DFT results

r²SCAN with a full core hole gives an O atom (of a hydroxyl; neighbours Zn at 1.97 Å (which has 4 O), Zn at 2.05 Å (4 O), In at 2.23 Å (6 O); H at 0.988 Å; 0.99 Å from the defect) at interstitial H (charge +1; as a hydroxyl; nearest metals In at 2.3 Å, Zn at 2.4 Å, Zn at 2.4 Å, Ga at 2.7 Å and In at 2.8 Å) in amorphous InGaZnO4 (cooled at 3 K/ps) (1 eV broadening, energy scale calibrated to ZnO's measured peak) (remark: such values missed their lab check; a learned potential made the glass; includes a lasting rearrangement of the glass) an onset of the O K-edge absorption (where the cross-section reaches 0.25 Mb) of 533.70 eV, a centroid of the O K-edge absorption (over 528 to 548 eV) of 539.51 eV, a peak energy of the O K-edge absorption (1st of 2 peaks) of 537.5 eV and a peak energy of the O K-edge absorption (2nd of 2 peaks) of 539.2 eV.